{"formula": "YCuPb5", "sg": "P4/mmm", "xc": "vdW-DF-C09", "mean density of states in a window of roughly ±0.2 eV centred on EF [states/eV per atom]": 0.461}
{"formula": "Ag2NiSn", "sg": "P4/mmm, no. 123", "xc": "WC", "mean density of states in a window of roughly ±0.2 eV centred on EF [states/eV per atom]": 0.485, "mean carrier speed at the Fermi energy [10⁵ m/s]": 6.775}
{"formula": "TiRu4", "sg": "I4/m", "xc": "HSE", "mean density of states in a window of roughly ±0.2 eV centred on EF [states/eV per atom]": 0.879}
{"formula": "NbMoIr2Al4", "sg": "P-4m2", "xc": "GGA-PBEsol", "mean density of states in a window of roughly ±0.2 eV centred on EF [states/eV per atom]": 0.647, "G_Hill [GPa]": 55.21, "Hill-averaged Young's modulus [GPa]": 147.8, "elastic stiffness c11 [GPa]": 163.5, "elastic stiffness c12 [GPa]": 137.5, "elastic stiffness c13 [GPa]": 133.7}
{"formula": "ordered TaZr0.5Ti0.5N2", "sg": "P3m1, no. 156", "xc": "HSEsol", "mean density of states in a window of roughly ±0.2 eV centred on EF [states/eV per atom]": 0.257}
{"formula": "2H-niobium disulfide", "sg": "P63/mmc, no. 194", "case": "uniaxial strain ε = +3% along [11-20]", "xc": "MS-B86bl", "mean density of states in a window of roughly ±0.2 eV centred on EF [states/eV per atom]": 0.908}
{"formula": "HfIr2Zn", "sg": "Fm-3m, no. 225", "xc": "rVV10", "mean density of states in a window of roughly ±0.2 eV centred on EF [states/eV per atom]": 0.145}
{"formula": "Ti2Sn", "sg": "P63/mmc, no. 194", "case": "at 12 GPa", "xc": "vdW-DF3-opt2", "remark": "doubtful: the average over energy may be far from the value at the Fermi level itself, and can even change the other way", "mean density of states in a window of roughly ±0.2 eV centred on EF [states/eV per atom]": 0.523}
{"formula": "CuAuAgIn2", "sg": "P3m1, no. 156", "xc": "r²SCAN", "mean density of states in a window of roughly ±0.2 eV centred on EF [states/eV per atom]": 0.257}
{"formula": "Hf2ZrWN4", "sg": "Pmm2", "xc": "BLYP", "mean density of states in a window of roughly ±0.2 eV centred on EF [states/eV per atom]": 0.372}
{"formula": "Ga3Ge", "sg": "Fm-3m, no. 225", "xc": "HSE", "remark": "doubtful: the k-mesh, or the interpolation on it, may be too coarse", "mean density of states in a window of roughly ±0.2 eV centred on EF [states/eV per atom]": 0.492, "mean carrier speed at the Fermi energy [10⁵ m/s]": 9.374}
{"formula": "SnSTe", "sg": "C2/m, no. 12", "case": "(100) in-plane biaxial strain of +0.8%", "xc": "SCAN+rVV10", "mean density of states in a window of roughly ±0.2 eV centred on EF [states/eV per atom]": 0.170}